r2SCAN+rVV10 run on a-SiO2 with 4.1 surface OH sites per nm², band of the Mo-Cl stretch of Cl bonded to Mo (mixed with the skeletal bend at Si bonded to four O; skeletal bend at Mo bonded to four Cl and two O; 2 modes per cell) at the reacting site before the step O-H* + O-MoCl4* → (O)2MoCl3* + HCl (earlier: MoCl5 binds at O-H and loses Cl as HCl), cell area 1.5 nm² (remark: one small patch, and a learned potential made the glass; less sure, as it couples to atoms that were held) finished: relative contribution of the named vibration to the band = 41 %